Computed values

Calculations on the Ta-Mn-Co compound Ta₂MnCo₉ (space group P4/mmm) with r2SCAN yield a Mn quadrupolar coupling constant CQ (absolute value) of 5.33 MHz and a highest pure quadrupole resonance frequency of manganese of 1.60 MHz.

With r²SCAN+U, we obtain for gammaII-MnLi₂SiO₄ a Mn quadrupolar coupling constant CQ (absolute value) of 29.9 MHz, a highest pure quadrupole resonance frequency of manganese of 8.49 MHz, a principal component of the electric field gradient at the silicon site of 0.46 ×10²¹ V/m² and an EFG asymmetry parameter η at the Si site of 0.36.

Calculations on the Sc-Mg-Hf compound Sc₃MgHf₂ (space group P4/mmm) with r2SCAN yield a Hf quadrupolar coupling constant CQ (absolute value) of 614 MHz and a highest pure quadrupole resonance frequency of hafnium of 132 MHz.

With r²SCAN+rVV10, we obtain for C₃₆H₃₄CoN₂O₆ (space group P1̄) a Co quadrupolar coupling constant CQ (absolute value) of 104 MHz and a highest pure quadrupole resonance frequency of cobalt of 20.1 MHz.

With r2SCAN, we obtain for the La-Sc-Ti-Ir compound LaScTiIr₂ (space group I4̄m2) a Sc quadrupolar coupling constant CQ (absolute value) of 15.6 MHz, a highest pure quadrupole resonance frequency of scandium of 3.34 MHz, a principal component of the electric field gradient at the titanium site of 1.91 ×10²¹ V/m², an EFG asymmetry parameter η at the Ti site of 0.00, a Ti quadrupolar coupling constant CQ (absolute value) of 11.4 MHz and a highest pure quadrupole resonance frequency of titanium of 2.44 MHz.

With r2SCAN, we obtain for Cs2CaP2O6 (space group R-3m) an O quadrupolar coupling constant CQ (absolute value) of 5.05 MHz and a highest pure quadrupole resonance frequency of oxygen of 1.49 MHz.

Calculations on SrNi₆As₂ (strontium nickel arsenide) (space group P4/mmm) with r2SCAN yield an As quadrupolar coupling constant CQ (absolute value) of 40.8 MHz and a highest pure quadrupole resonance frequency of arsenic of 20.4 MHz.

Calculations on the Sr-Ca-Pt-Al compound SrCaPtAl (space group R3m) with r²SCAN+rVV10 yield a Ca quadrupolar coupling constant CQ (absolute value) of 0.433 MHz, a highest pure quadrupole resonance frequency of calcium of 0.093 MHz, a principal component of the electric field gradient at the aluminum site of 3.87 ×10²¹ V/m², an EFG asymmetry parameter η at the Al site of 0.00, an Al quadrupolar coupling constant CQ (absolute value) of 13.7 MHz and a highest pure quadrupole resonance frequency of aluminum of 4.12 MHz.

With r²SCAN+rVV10, we obtain for La₂NiTe (lanthanum nickel telluride) (space group R3̄m) a Ni quadrupolar coupling constant CQ (absolute value) of 4.49 MHz, a highest pure quadrupole resonance frequency of nickel of 2.24 MHz, a principal component of the electric field gradient at the tellurium site of 4.68 ×10²¹ V/m² and an EFG asymmetry parameter η at the Te site of 0.00.

With r2SCAN, we obtain for Ca₃IrGa₃Ge₂ (calcium iridium gallium germanide) (space group P6̄2m) a Ga quadrupolar coupling constant CQ (absolute value) of 30.7 MHz, a highest pure quadrupole resonance frequency of gallium of 15.7 MHz, a principal component of the electric field gradient at the germanium site of -16.9 ×10²¹ V/m², an EFG asymmetry parameter η at the Ge site of 0.00, a Ge quadrupolar coupling constant CQ (absolute value) of 80.2 MHz and a highest pure quadrupole resonance frequency of germanium of 13.4 MHz.

With r2SCAN, we obtain for K2Sc2P2O (space group I4/mmm) an O quadrupolar coupling constant CQ (absolute value) of 0.936 MHz and a highest pure quadrupole resonance frequency of oxygen of 0.281 MHz.

With r2SCAN, we obtain for Sc₃Na₄SbSe₈ (space group R3̄m) a Sb quadrupolar coupling constant CQ (absolute value) of 28.4 MHz and a highest pure quadrupole resonance frequency of antimony of 8.51 MHz.